Simulation summary

AsP3Nb4O16 (P1, #1) by DFT-LDA (remark: doubtful: it includes the strain energy of another functional's geometry) -> energy of mixing from AsNbO4 and PNbO4 in the Pna21 structure -1.733 meV/atom